Computed values

1. the reaction (CH3)2NNH2* → CH3N(CH2)NH2* + H* on Ru(0001) precovered with 1.9 chd per nm², 1.59 nm² cell, chd: 1,3-cyclohexadiene: optB88-vdW//rev-vdW-DF2 (remark: the same calculation in rev-vdW-DF2 missed its lab check on clean surfaces' barriers; any barrier to entering the layer is left out) apparent activation energy relative to the gas-phase reactant -0.75 eV
2. the reaction BH3* → BH2* + H* on Mo(321) precovered with 10.8 F per nm², 1.11 nm² cell: rev-vdW-DF2 (remark: this method missed its lab check on clean surfaces' barriers; any barrier to entering the layer is left out) apparent activation energy relative to the gas-phase reactant -1.43 eV
3. the reaction Rh(acac)(cod)* → Rh(CH3C(O)CHC(CH2)O)(cod)* + H* on Rh(111) precovered with 5.7 CO per nm², 1.57 nm² cell, acac: acetylacetonate, cod: 1,5-cyclooctadiene: rev-vdW-DF2 (remark: this method missed its lab check on clean surfaces' barriers; any barrier to entering the layer is left out) apparent activation energy relative to the gas-phase reactant -2.41 eV
4. the reaction HI* → H* + I* on Ir(111) precovered with 7.8 Cl per nm², 1.03 nm² cell: RPBE//rev-vdW-DF2 (remark: the search may have missed a lower arrangement of the layer; any barrier to entering the layer is left out) apparent activation energy relative to the gas-phase reactant 0.86 eV